First-principles data

* interfacial Fe occupying Al or Ga lattice sites in the Al0.25Ga0.75As/GaAs(001) heterostructure, 1.56×10¹⁴ atoms/cm²: DFT (r2SCAN) segregation energy E_seg from the GaAs interior 0.00 eV, segregation energy E_seg from the Al0.25Ga0.75As interior -0.01 eV, impurity energy difference (Al0.25Ga0.75As bulk minus GaAs bulk) 0.01 eV, change in the band discontinuities ΔEv and ΔEc (Al0.25Ga0.75As minus GaAs) 0.02 eV
* NiSi0.5Ge0.5(010) contact on Si0.5Ge0.5(001) with Sn at the Ge or Si site of the interface, 1.62×10¹⁴ atoms/cm²: hybrid DFT (HSE06) (remark: an idealized interface; the same calculation in r2SCAN failed its lab check) segregation energy E_seg from the Si0.5Ge0.5 interior -0.37 eV, segregation energy E_seg from the NiSi0.5Ge0.5 interior -0.33 eV, impurity energy difference (NiSi0.5Ge0.5 bulk minus Si0.5Ge0.5 bulk) -0.04 eV, electron Schottky barrier height shift, doped minus undoped -0.04 eV
* copper interstitial defect at the interface formed by GaAs on the (110) face of germanium, 1.46×10¹⁴ atoms/cm²: hybrid DFT (HSE06) (remark: another sort of site lies lower) interfacial segregation energy (Ge bulk reference) -0.01 eV, segregation energy E_seg from the GaAs interior -0.21 eV, dopant energy difference (GaAs interior minus Ge interior) 0.21 eV
* Be substituting for Ge or Si at the interface between Si0.5Ge0.5 and the Ge(001) substrate, 0.78×10¹⁴ atoms/cm²: DFT (r2SCAN) (remark: the alloy is an ordered stand-in) interfacial segregation energy (Ge bulk reference) 0.08 eV, segregation energy E_seg from the Si0.5Ge0.5 interior -0.46 eV
* Er substituting for Co at the sevenfold-coordinated CoSi2(001)/Si(001) interface, 0.84×10¹⁴ atoms/cm²: DFT (r2SCAN) (remark: another sort of site lies lower; the contact is strongly strained; an idealized interface; this method failed its lab check) segregation energy E_seg from the CoSi2 interior -4.50 eV
* C49-TiSi2(131)/Si(111):Cl_i (interface site), 1.3×10¹⁴ atoms/cm²: DFT (r2SCAN) (remark: another sort of site lies lower; a lone dopant may differ; an idealized interface; this method failed its lab check) interfacial segregation energy (Si bulk reference) -2.30 eV, impurity segregation energy at the interface with respect to the C49-TiSi2 bulk -5.53 eV, impurity energy difference between bulk C49-TiSi2 and bulk Si, E(C49-TiSi2) − E(Si) 3.23 eV, electron Schottky barrier height shift, doped minus undoped -0.37 eV
* NiSi(101)/Si(111) contact with S dopant atoms on interfacial Si sites, 0.97×10¹⁴ atoms/cm²: DFT (r2SCAN) (remark: an idealized interface; this method failed its lab check) interfacial segregation energy (Si bulk reference) -3.15 eV, segregation energy E_seg from the NiSi interior -2.63 eV, electron Schottky barrier height shift, doped minus undoped -0.08 eV
* Si_Ga substitutional defect at the HfN(111)/GaN(0001) heterointerface, 2.85×10¹⁴ atoms/cm²: DFT (r2SCAN) (remark: the reference site may not be converged; a lone dopant may differ; an idealized interface; this method failed its lab check on Si and Ge) segregation energy E_seg from the GaN interior -1.11 eV
* Zn in place of Ga or In at the interface of In0.5Ga0.5As on InP(001), 1.43×10¹⁴ per cm²: DFT (r2SCAN) segregation energy E_seg from the InP interior -0.20 eV, segregation energy E_seg from the In0.5Ga0.5As interior 0.04 eV, impurity energy difference (In0.5Ga0.5As bulk minus InP bulk) -0.24 eV
* substitutional In at the SiO2/Si(001) interface, Si site, graded interface model, 0.42×10¹⁴ atoms/cm²: DFT (r2SCAN) (remark: an idealized interface; this method failed its lab check) interfacial segregation energy (Si bulk reference) -0.15 eV
* ZrSi(001)/Si(111) contact with In dopant atoms on interfacial Si sites, 0.49×10¹⁴ atoms/cm²: DFT (r2SCAN) (remark: the contact is strongly strained; an idealized interface; this method failed its lab check) interfacial segregation energy (Si bulk reference) -0.95 eV, segregation energy E_seg from the ZrSi interior -1.61 eV
* Pt in place of Mo at the interface of MoSi2(110) on Si(111), 1.95×10¹⁴ per cm²: DFT (r2SCAN) (remark: another sort of site lies lower; a nearly equal site gives another shift; the contact is strongly strained; a lone dopant may differ; an idealized interface; this method failed its lab check) segregation energy E_seg from the MoSi2 interior -1.72 eV